{"compound": "thermal ALD of Rh on the Rh(211) surface from cyclopentadienylrhodium dicarbonyl and O3", "system": "doses: 10 Pa for 2 s then 100 Pa for 10 s, with 5 s purges", "method": "a mean-field microkinetic model on RPBE//rev-vdW-DF2 (worse than guessing on published processes)", "remark": "this model missed its lab check; every site acts as a step edge in the model; the precursor already loosens a ligand as it lands; the model has no sink for the precursor's carbon, so any that stays limits growth; crowding rests on a rough rule; saturation is unsure, as dense layers rebuild the surface; no growth of Rh, with solid RhO2 favoured; that may be false, as this functional puts deposition too far uphill", "net Rh GPC at 200 °C [atoms/nm²]": 0.00}